DFT results

TiV7O12 (space group P1); r²SCAN+U shifted to the HSE06 gap; refractive index at long wavelengths: 2.88; electronic permittivity: 8.28; refractive index at 589 nm: 2.59; birefringence at long wavelengths: 0.371; birefringence at 589 nm: 0.307; onset of direct absorption at 1 per μm: 1.15 eV
La2MgNbO6 (space group R-3); r²SCAN shifted to the HSE06 gap; refractive index at long wavelengths: 2.24; electronic permittivity: 5.00; refractive index at 589 nm: 2.37; birefringence at long wavelengths: 0.075; birefringence at 589 nm: 0.133; onset of direct absorption at 1 per μm: 2.05 eV
C8H16CaO9P2 (space group C2/c); r²SCAN+rVV10 shifted to the HSE06 gap; refractive index at long wavelengths: 1.64; electronic permittivity: 2.67; refractive index at 589 nm: 1.66; birefringence at long wavelengths: 0.170; birefringence at 589 nm: 0.192; Abbe number: 35
WMoTe2Se2 (space group P3m1); r²SCAN shifted to the HSE06 gap + spin-orbit coupling; refractive index at long wavelengths: 3.79; electronic permittivity: 14.4; refractive index at 589 nm: 4.40; birefringence at long wavelengths: 0.807; birefringence at 589 nm: 0.989; onset of direct absorption at 1 per μm: 1.28 eV
Ca10(O2)(PO4)6 (space group P-3); r²SCAN shifted to the HSE06 gap; refractive index at long wavelengths: 1.66; electronic permittivity: 2.75; refractive index at 589 nm: 1.67; birefringence at long wavelengths: 0.015; birefringence at 589 nm: 0.015; Abbe number: 75
C22H24N4O4Zn (space group P-1); r²SCAN+rVV10 shifted to the HSE06 gap; refractive index at long wavelengths: 1.78; electronic permittivity: 3.18; refractive index at 589 nm: 1.88; birefringence at long wavelengths: 0.346; birefringence at 589 nm: 0.444; onset of direct absorption at 1 per μm: 2.45 eV
C10H14CuO4 (space group P21/c); r²SCAN+rVV10 shifted to the HSE06 gap; refractive index at long wavelengths: 1.70; electronic permittivity: 2.91; refractive index at 589 nm: 1.74; birefringence at long wavelengths: 0.191; birefringence at 589 nm: 0.219; Abbe number: 28
Au4I3Cl (space group Cmm2); r²SCAN+rVV10 shifted to the HSE06 gap; refractive index at long wavelengths: 2.53; electronic permittivity: 6.40; refractive index at 589 nm: 2.74; birefringence at long wavelengths: 0.048; birefringence at 589 nm: 0.048; onset of direct absorption at 1 per μm: 2.82 eV
BaCdO2 (space group Pnma); r²SCAN shifted to the HSE06 gap; refractive index at long wavelengths: 2.09; electronic permittivity: 4.35; refractive index at 589 nm: 2.18; birefringence at long wavelengths: 0.021; birefringence at 589 nm: 0.020; onset of direct absorption at 1 per μm: 2.74 eV
Cs2LiCr(CN)6 (space group P21/c); r²SCAN shifted to the HSE06 gap; refractive index at long wavelengths: 1.63; electronic permittivity: 2.66; refractive index at 589 nm: 1.65; birefringence at long wavelengths: 0.005; birefringence at 589 nm: 0.006; Abbe number: 42
BiScO3 (space group R3c); r²SCAN shifted to the HSE06 gap; refractive index at long wavelengths: 2.28; electronic permittivity: 5.21; refractive index at 589 nm: 2.36; birefringence at long wavelengths: 0.047; birefringence at 589 nm: 0.058; Abbe number: 22
Li2PbMnBr6 (space group R3); r²SCAN+U+rVV10 shifted to the HSE06 gap; refractive index at long wavelengths: 2.03; electronic permittivity: 4.11; refractive index at 589 nm: 2.10; birefringence at long wavelengths: 0.019; birefringence at 589 nm: 0.020; Abbe number: 20
CaMg14ZnO16 (space group P4/mmm); r²SCAN shifted to the HSE06 gap; refractive index at long wavelengths: 1.72; electronic permittivity: 2.97; refractive index at 589 nm: 1.74; birefringence at long wavelengths: 0.008; birefringence at 589 nm: 0.008; Abbe number: 60
LuScN2 (space group R-3m); r²SCAN shifted to the HSE06 gap; refractive index at long wavelengths: 3.01; electronic permittivity: 9.04; refractive index at 589 nm: 3.48; birefringence at long wavelengths: 0.013; birefringence at 589 nm: 0.017; onset of direct absorption at 1 per μm: 1.73 eV
Sr2TmMoO6 (space group C2/m); r²SCAN+U shifted to the HSE06 gap; refractive index at long wavelengths: 2.14; electronic permittivity: 4.59; refractive index at 589 nm: 2.23; birefringence at long wavelengths: 0.077; birefringence at 589 nm: 0.078; onset of direct absorption at 1 per μm: 3.23 eV
CaScInCl6 (space group P-31c); r²SCAN+rVV10 shifted to the HSE06 gap; refractive index at long wavelengths: 1.83; electronic permittivity: 3.35; refractive index at 589 nm: 1.89; birefringence at long wavelengths: 0.002; birefringence at 589 nm: 0.007; Abbe number: 19